DFT results

BaMg2P2 (P-3m1); hybrid DFT (HSE06); calculated minimum direct energy gap 2.50 eV; ρ_calc 3.29 g/cm³; formation energy ΔE_cp relative to the most competing phases -117 meV atom⁻¹
In2AlP3 (P3m1); r2SCANh; calculated minimum direct energy gap 2.20 eV; calculated band gap with SOC 2.17 eV; ρ_calc 4.07 g/cm³; formation energy ΔE_cp relative to the most competing phases 28 meV atom⁻¹